First-principles data

r2SCAN+rVV10 gives the etch step *Al + *NH + HF(g) + NH3(g) → *Al-F + *NH-H + NH3(g) (HF splitting its H-F bond over Al and NH, with NH3 as the proton's relay) on AlN(10-10) with each surface Al terminated by one F and each surface N by one H (in-plane cell area of 0.93 nm²) (remark: the product has a lower form) a length of the newly formed Al–F bond in the product of 1.72 Å and a length of the newly formed N–H bond in the product of 1.04 Å.